| Crystal | Space group | Case | Functional | Result |
|---|---|---|---|---|
| Na₂MnCl₄ | Pbam | -3% uniaxial strain along [001] | PBE | largest atomic spin magnetic moment 4.460 Bohr magnetons; energy relative to the unstrained structure 2.713 meV atom⁻¹; uniaxial tensile stress (negative in compression) -1.211 GPa |
| RbYV₂O₆ | P4/mmm | - | HSE06 | largest atomic spin magnetic moment 0.889 Bohr magnetons |